Simulation summary

r²SCAN+D4 predicts that LiH (#160) (-4.5% biaxial strain in the (0001) plane) has a total energy per atom referenced to zero strain of 12.48 meV/atom and an average of the two in-plane principal stresses (tension taken as positive) of -6.067 GPa.

r²SCAN+D4 predicts that Cs2SrCdCl6 (Fm-3m) (-0.8% biaxial strain in the (110) plane) has a total energy per atom referenced to zero strain of 0.627 meV/atom and an average of the two in-plane principal stresses (tension taken as positive) of -0.398 GPa.

rVV10 gives SnPS₃ (#148) (-3% uniaxial strain along [11-20], other dimensions held) a total energy per atom referenced to zero strain of 3.586 meV/atom and a tension-positive uniaxial stress of -1.625 GPa.

r²SCAN+D4+SOC gives GaAl₃P₂Sb₂ (#115) (+1% uniaxial strain along [001]) a total energy per atom referenced to zero strain of 0.527 meV/atom and a tension-positive uniaxial stress of 0.711 GPa.

r2SCAN predicts that NaInSe2 (P-3m1) (-2% biaxial strain in the (0001) plane) has a total energy per atom referenced to zero strain of 7.380 meV/atom and an average of the two in-plane principal stresses (tension taken as positive) of -2.522 GPa.

PBEsol gives Sr2AlNbO6 (Fm-3m) (+4.5% uniaxial strain along [111]) a total energy per atom referenced to zero strain of 20.28 meV/atom and a tension-positive uniaxial stress of 12.15 GPa.

PBEsol gives L12 Ag₃In (+1% uniaxial strain along [111]) (remark: doubtful: the k-mesh, or the interpolation on it, may be too coarse) a total energy per atom referenced to zero strain of 0.018 meV/atom and a tension-positive uniaxial stress of 0.453 GPa.

r²SCAN+D3(BJ) gives AlInSi₂S₆ (#8) (+1.2% uniaxial strain along [100]) a total energy per atom referenced to zero strain of 0.395 meV/atom and a tension-positive uniaxial stress of 0.488 GPa.

MACE-MPA-0 (machine-learned potential) gives Zr₂Al (#140) (+3% uniaxial strain along [100]) a total energy per atom referenced to zero strain of 0.016 meV/atom and a tension-positive uniaxial stress of 0.004 GPa.

PET-OMAD-S+D3(BJ) (machine-learned potential) gives Na₂YBiTe₄ (#10) (-2% biaxial strain in the (100) plane) a total energy per atom referenced to zero strain of 3.873 meV/atom and an average of the two in-plane principal stresses (tension taken as positive) of -1.072 GPa.

LDA gives Al₄P₂AsSb (#38) (+1.5% biaxial strain in the (001) plane) a total energy per atom referenced to zero strain of 3.411 meV/atom and an average of the two in-plane principal stresses (tension taken as positive) of 1.601 GPa.

r²SCAN+D3(BJ)-ATM predicts that In3AlP3As (Amm2) (+2.4% biaxial strain in the (010) plane) has a total energy per atom referenced to zero strain of 12.43 meV/atom and an average of the two in-plane principal stresses (tension taken as positive) of 3.289 GPa.

PBEsol gives Cs₂PtCl₂Br₂ (#25) (-1% biaxial strain in the (001) plane) a total energy per atom referenced to zero strain of 0.560 meV/atom and an average of the two in-plane principal stresses (tension taken as positive) of -0.239 GPa.

HSE06 gives CaSnS₂ (#123) (-3% biaxial strain in the (001) plane) a total energy per atom referenced to zero strain of 23.20 meV/atom and an average of the two in-plane principal stresses (tension taken as positive) of -5.444 GPa.

HSE06 gives Al5P2As2Bi (R3m) (-1.5% biaxial strain in the (0001) plane) a total energy per atom referenced to zero strain of 5.518 meV/atom and an average of the two in-plane principal stresses (tension taken as positive) of -2.456 GPa.

r²SCAN+D3(BJ)-ATM predicts that ordered RuAl₀.₇₅In₂.₂₅ (#1) (+2.4% biaxial strain in the (001) plane, other dimensions held) has a total energy per atom referenced to zero strain of 16.07 meV/atom and an average of the two in-plane principal stresses (tension taken as positive) of 4.850 GPa.

PET-OMat-S (machine-learned potential) predicts that SiC (#12) (-3.6% uniaxial strain along [100]) has a total energy per atom referenced to zero strain of 16.32 meV/atom and a tension-positive uniaxial stress of -13.04 GPa.

r2SCAN predicts that SrZrSi₂O₇ (#5) (+2% biaxial strain in the (001) plane, other dimensions held) has a total energy per atom referenced to zero strain of 10.36 meV/atom and an average of the two in-plane principal stresses (tension taken as positive) of 6.242 GPa.

r2SCAN gives SnNb₂O₆ (#15) (-3.6% uniaxial strain along [100]) a total energy per atom referenced to zero strain of 7.768 meV/atom and a tension-positive uniaxial stress of -5.276 GPa.

LDA predicts that RbAg₃Te₂ (#164) (+0.8% biaxial strain in the (0001) plane) (remark: doubtful: it relaxed to a cell whose proportions differ from the given one's by over 8%) has a total energy per atom referenced to zero strain of 0.335 meV/atom and an average of the two in-plane principal stresses (tension taken as positive) of 0.221 GPa.

PET-OMAD-S (machine-learned potential) gives ZnAlBO4 (I-4) (+0.8% biaxial strain in the (001) plane) a total energy per atom referenced to zero strain of 0.677 meV/atom and an average of the two in-plane principal stresses (tension taken as positive) of 1.387 GPa.

PET-OMat-S (machine-learned potential) predicts that InAlPAs (#160) (+2% biaxial strain in the (0001) plane) has a total energy per atom referenced to zero strain of 8.524 meV/atom and an average of the two in-plane principal stresses (tension taken as positive) of 2.632 GPa.

PBEsol predicts that InGaZnO₄ (#160) (-1% biaxial strain in the (10-10) plane) has a total energy per atom referenced to zero strain of 2.080 meV/atom and an average of the two in-plane principal stresses (tension taken as positive) of -2.405 GPa.

PBEsol gives AgAlS₂ (#156) (+3% biaxial strain in the (0001) plane) a total energy per atom referenced to zero strain of 13.97 meV/atom and an average of the two in-plane principal stresses (tension taken as positive) of 4.048 GPa.